Compound  Space group  Case  Functional  Result
Al12MoWTa2  Pmmm  strained +4.5% in shear between [001] and [010]  PBEsol  average nearest-neighbor distance ⟨d_NN⟩ 2.692 angstrom; smallest first-neighbour distance of tungsten 2.694 angstrom; longest W–X distance (X = first-shell neighbor) 2.881 angstrom
Al2BiVO6  R3  using the ScBiAl2O6 cell parameters  PBE  average nearest-neighbor distance ⟨d_NN⟩ 1.964 angstrom; ⟨d⟩ from the V site to its 6 NNs 2.088 angstrom
AlRh4Zr2As  R-3m  using the Zr2Rh4AlSb cell parameters  r2SCAN  average nearest-neighbor distance ⟨d_NN⟩ 2.662 angstrom; ⟨d⟩ from the As site to its 14 NNs 3.029 angstrom
ordered WGe0.5Si1.5  Cmmm  -3% strain along [100], no Poisson relaxation  PBEsol  average nearest-neighbor distance ⟨d_NN⟩ 2.596 angstrom; smallest first-neighbour distance of tungsten 2.581 angstrom; longest W–X distance (X = first-shell neighbor) 2.660 angstrom
Ge2Au2Te5  P-3m1  -2.4% uniaxial strain along [1-100], other dimensions held  rev-vdW-DF2  average nearest-neighbor distance ⟨d_NN⟩ 2.849 angstrom; smallest first-neighbour distance of tellurium 2.796 angstrom; longest Te–X distance (X = first-shell neighbor) 3.183 angstrom
Ir2PdPtSi4  Pm  using the PtPdNi2Si4 cell parameters  PBE  average nearest-neighbor distance ⟨d_NN⟩ 2.381 angstrom; ⟨d⟩ from the Ir site to its 10 NNs 2.580 angstrom
MnNiTi2O6  R3  +2.25% shear strain between [11-20] and [0001]  PBE  average nearest-neighbor distance ⟨d_NN⟩ 1.921 angstrom; smallest first-neighbour distance of nickel 2.062 angstrom; longest Ni–X distance (X = first-shell neighbor) 2.152 angstrom
GaBP2  R3m  +1% uniaxial strain along [0001], other dimensions held  PBEsol  average nearest-neighbor distance ⟨d_NN⟩ 2.076 angstrom; smallest first-neighbour distance of boron 1.968 angstrom; longest B–X distance (X = first-shell neighbor) 2.116 angstrom